DFT results

gaseous Sb(OH)(OiPr)2⁺, doublet, cation of: hydroxodiisopropoxoantimony by ωB97X-D3(BJ) => shortest Sb-O distance (center to ligand) 1.884 Å, longest Sb-O distance (center to ligand) 2.199 Å, smallest O-Sb-O angle 87 degrees, largest O-Sb-O angle 96 degrees
titanium disilicide (No. 63), self-supporting film (orientation (010), thickness 1.58 nm), slab of 11 atomic planes cleaved to leave Si 1.99 Å above the underlying Ti plane on each face, conduction along [001] at 300 K by RPBE on rescaled r2SCAN geometries (remark: not checked against measurements) => ballistic conductance per width (Fermi level shifted by -0.2 eV) 12.9 G₀/nm, ballistic conductance per width (Fermi level shifted by -0.1 eV) 12.4 G₀/nm, ballistic conductance per width (Fermi level shifted by +0.1 eV) 9.84 G₀/nm, ballistic conductance per width (Fermi level shifted by +0.2 eV) 10.4 G₀/nm
α-cristobalite SiO2(101) with 4.9 single silanols per nm², reaction O-H* + SiH3Me → O-SiH2Me* + H2 (first ligand exchange), 1.63 nm² cell by r2SCAN+rVV10 (remark: charges from the smooth valence density) => Bader charge of the reacting O atom at the transition state -1.54 e, Bader charge of the reacting Si atom at the transition state 2.75 e
amorphous HfO2 with 6.7 F per nm², surface O atom (bonded to H and 3 Hf; 3.3 Å below the adsorbate-free surface's top heavy atom) beside reacted HCl (split into Cl (on Hf) and H (on O)), coverage 0.84 per nm² by r2SCAN+rVV10 (remark: one small patch, and a learned potential made the glass; the surface is metastable, as it has a lower form; other products may be lower) => bond length O-H 0.97 Å, shortest bond length O-Hf 2.21 Å, longest bond length O-Hf 2.42 Å
Ce-substituted Pca2₁ ZrO$_{2}$, 12.5% of cation sites, Zr$_{28}$Ce$_{4}$O$_{64}$ SQS (one configuration), (001) film strained biaxially by -2%, collective polarization reversal, o-t-o path by DFT-r2SCAN (remark: the same calculation in r2SCAN+rVV10 missed its lab check; real films switch at far lower fields) => intrinsic coercive field from the path's steepest slope (forward) 7.3 MV/cm, intrinsic coercive field from the path's steepest slope (backward) 6.6 MV/cm
HfF$_{4}$(100) carrying one additional HfF$_{4}$ formula unit, reaction Hf* + 4 F* + 4 SiBr4(g) → HfBr4(g) + 4 SiFBr3(g) at the added Hf atom (originally bonded to 6 F), 1.52 nm² supercell by RPBE//r2SCAN+rVV10 (remark: r2SCAN+rVV10 missed its lab check on which materials etch) => overall reaction energy per atom removed -1.02 eV
amorphous oxide with a metal composition of In:Ga:Zn = 3:2:1, Zn atom (bonded to 3 O and 1 H; to 4 O without the defect; 1.82 Å from the defect) at an O vacancy holding two H (charge +2; as one H on metal and a hydroxyl; the missing O was bonded to 2 In, 1 Ga and 1 Zn; nearest metals Zn at 1.8 Å, Ga at 1.9 Å, In at 2.8 Å, In at 2.8 Å and In at 3.2 Å) by HSE06 on r2SCAN geometries (remark: such values missed their lab check; a learned potential made the glass) => quadrupole coupling C_Q of ⁶⁷Zn 22.8 MHz
Ge(110):H with one H on every top-layer Ge atom, plus 8.8 adsorbed H per nm², reaction 1/2 H2(g) → H(surface), 1.36 nm² supercell by HSE06//r2SCAN+rVV10 (remark: r2SCAN+rVV10 missed its lab check on metals; a rebuilt layer, which a real surface needn't reach) => mean reaction energy (from zero up to this coverage) 0.19 eV
gallium mononitride, Li in an interstitial position adjacent to Ca incorporated on the Ga sublattice, charge +1, spin 1/2, about Cs symmetry, nucleus: N with 3 Ga at 1.96 to 2.00 Å and 1 Ca at 2.17 Å, with the most spin by DFT-HSE06 => principal ¹⁴N hyperfine value (smallest in size) -3.07 MHz, principal ¹⁴N hyperfine value (middle in size) -3.12 MHz, principal ¹⁴N hyperfine value (largest in size) 106 MHz, core-polarization part of the isotropic ¹⁴N hyperfine coupling -36.8 MHz
SiC (P63mc), C vacancy at the C core of the basal 90° Shockley partial, 4H polytype, Burgers vector 1/3⟨1-100⟩, line along ⟨11-20⟩, glide plane (0001), core structure: glide set, with the single-period reconstruction, one defect per 12.3 Å of line by HSE06 on r2SCAN geometries (remark: the same calculation in r2SCAN missed its lab check in Si; may include the metastable core's own relaxation) => binding energy to the dislocation (positive if they attract, Fermi level at mid-gap, charge 0 at the core and +2 in the bulk) 3.94 eV, binding energy to the dislocation (positive if they attract, charge +2) 2.10 eV, binding energy to the dislocation (positive if they attract, charge 0) 4.20 eV
HfZrO4 (Pc), Co on Hf's site, polar orthorhombic phase, Hf and Zr in alternate (001) planes, charge +1, spin 1, about C1 symmetry, nucleus: Zr with 7 O at 2.08 to 2.29 Å, 3.63 Å from the atom with the most spin by r2SCAN on HSE06 geometries (remark: hardly checked against measurements for such a metal; a lower, rearranged state exists; the ground state is unsure; the isotropic part lacks core polarization; in a test radical the isotropic part was over 25% off the all-electron value) => axial ⁹¹Zr hyperfine coupling b (A∥ = a + 2b) -0.86 MHz
Si (Fd-3m), Zn on Si's site at the Lomer edge dislocation, Burgers vector 1/2⟨110⟩, line along ⟨110⟩, glide plane (001), core structure: 5/7 ring, one defect per 15.4 Å of line by DFT-r2SCAN (remark: this method missed its lab check; may be much too strong, as the cell's other dislocations add to the shear; the crystal between the cell's cores is strongly sheared) => binding energy to the dislocation (positive if they attract, Fermi level at mid-gap, charge -2 at the core and -1 in the bulk) 1.15 eV, binding energy to the dislocation (positive if they attract, charge 0) 0.99 eV, binding energy to the dislocation (positive if they attract, charge -1) 1.07 eV, binding energy to the dislocation (positive if they attract, charge -2) 1.22 eV
Ca-Ti co-doped h-BN-like AlN (8.33% Ca, 8.33% Ti of cation sites), constrained to be planar, film constrained in plane to the (0001) net of the wurtzite phase, equibiaxial strain 0%, alloy modeled by one Al$_{40}$Ca$_{4}$Ti$_{4}$N$_{48}$ SQS by DFT-r2SCAN (remark: the same calculation in HSE06 missed its lab check) => calculated band gap (counting any defect levels) 1.30 eV
a-InGaO (In:Ga = 1:2), O atom (bonded to 2 Ga; to 1 In and 2 Ga without the defect; 1.43 Å from the defect) at an O vacancy (charge +2; the missing O was bonded to 1 In and 2 Ga; nearest metals In at 2.4 Å, Ga at 2.5 Å, Ga at 2.6 Å, Ga at 2.8 Å and Ga at 3.2 Å) by LAK on r2SCAN geometries (remark: such values missed their lab check; a learned potential made the glass; includes a lasting rearrangement of the glass) => quadrupole coupling C_Q of ¹⁷O -5.77 MHz
non-defective O atom near the interface of amorphous SiO$_{2}$ on β-Ga$_{2}$O$_{3}$(-201), 5.7 Å into the amorphous SiO2 from interface 1, total charge +1, reaction: O-H → H on another O, sought towards the channel's middle by DFT-r2SCAN (remark: one path at one site in one model; not checked against measurements) => forward barrier 1.18 eV, reverse barrier 0.98 eV, reaction energy (final less initial state) 0.20 eV
4H-SiC(1-100)/SiO$_{2}$ interface structure, C atom (bonded to 1 O at 1.52 Å and 3 Si at 1.89 to 1.93 Å; 2.1 Å from the defect's centre; 0.3 Å into the 4H-SiC from the interface) at interstitial H (charge +1; 1.3 Å into the amorphous SiO2 from the interface) in a stack by HSE06 ΔSCF (remark: atoms' shifts narrowly missed their lab check; one small model of the interface) => core-level C 1s binding-energy shift (relative to the mean line inside the 4H-SiC without the defect) 2.82 eV
amorphous oxide with a metal composition of In:Ga:Zn = 3:1:2, In atom (bonded to 5 O; to 6 O without the defect; 3.19 Å from the defect) at an O vacancy holding two H (charge +2; as one H on metal and a hydroxyl; the missing O was bonded to 4 In; nearest metals In at 2.1 Å, In at 2.3 Å, In at 2.3 Å, In at 2.6 Å and Ga at 3.5 Å) by LAK on r2SCAN geometries (remark: such values missed their lab check, which had only other elements; a learned potential made the glass) => quadrupole coupling C_Q of ¹¹⁵In 70 MHz
[Pb(C$_{2}$HO$_{4}$)(H$_{2}$O)$_{2}$]⁺(aq), seesaw, singlet, ligand bound by 2 carboxyl O, protonated at carboxyl O; ligand, in any protonation state: oxalate by ωB97M-V/SMD//B3LYP-D4 with 12 explicit outer waters => total intrinsic atomic orbital charge on the outer waters 0.22 e
a-InGaO (In:Ga = 2:1), O atom (bonded to 2 In and 1 Ga at 1.92 to 2.14 Å), pristine, quenched model 3 by LAK on r2SCAN geometries (remark: such values missed their lab check; a learned potential made the glass) => quadrupole coupling C_Q of ¹⁷O 3.30 MHz
Si-O bond breaking by H2O, with assistance from H$_{3}$PO$_{4}$, in the water-solvated Si(OSiH$_{3}$)$_{2}$Cl-OSiH$_{3}$ cluster model of SiO$_{2}$, 3 extra explicit H2O, [etchant] = 1 M, associative pathway by ωB97M-V/SMD//B3LYP-D4 (remark: this method missed its lab check; a structure keeps a stray imaginary mode) => gas-phase electronic part of the Gibbs energy barrier at 25 °C -20.3 kJ/mol, continuum solvation part of the Gibbs energy barrier at 25 °C 34.5 kJ/mol, zero-point part of the Gibbs energy barrier at 25 °C -10.0 kJ/mol, thermal enthalpy part of the Gibbs energy barrier at 25 °C -2.6 kJ/mol
amorphous InGaZnO$_{4}$ with a low mass density of 5.24 g cm⁻³, O atom (bonded to 2 In and 1 Zn; 3.98 Å from the defect) at interstitial H (charge +1; as a hydroxyl; nearest metals Zn at 2.4 Å, Zn at 2.4 Å, Zn at 2.7 Å, In at 2.8 Å and Ga at 2.9 Å) by DFT-r2SCAN (remark: not checked against measurements; a learned potential made the glass; includes a lasting rearrangement of the glass; without the cell's charged background, about 0.2 eV higher per unit of positive charge; with the core hole its sign may differ) => initial-state O 1s binding-energy shift (relative to its element's mean in the defect-free film) -0.80 eV, initial-state O 1s binding-energy shift (relative to the same atom without the defect) -0.54 eV
reaction CH$_{3}$CH(CH$_{3}$)OH* → CH$_{3}$C(CH$_{3}$)OH* + H* on Ru(0001) precovered with 0.6 p-cymene per nm², 1.59 nm² cell, cymene: p-cymene by harmonic transition-state theory on rev-vdW-DF2 (remark: this method missed its lab check on clean surfaces' barriers; any barrier to entering the layer is left out; may be too fast, as any rise to the separated fragments isn't counted) => log10 of the reaction probability per collision from the gas (300 °C, if the layer doesn't block it) -3.5
aluminium nitride, Mg incorporated on the Al sublattice adjacent to Mg incorporated on the Al sublattice, charge 0, spin 1, about Cs symmetry, nucleus: N with 3 Al at 1.91 Å and 1 Mg at 2.29 Å, 3.2 Å from the atom with the most spin by r2SCAN on HSE06 geometries (remark: in a test radical the isotropic part was over 25% off the all-electron value) => isotropic ¹⁴N hyperfine coupling a 15.8 MHz, axial ¹⁴N hyperfine coupling b (A∥ = a + 2b) 13.4 MHz
indium monophosphide, vacant P site adjacent to Si incorporated on the In sublattice, charge 0, Cs symmetry, local vibrational mode: the 3rd highest of 6 by DFT-r2SCAN (remark: may lie within the host's longitudinal optical band) => isotope shift of the harmonic wavenumber (³⁰Si in place of ²⁸Si at the defect's Si) -2.2 cm-1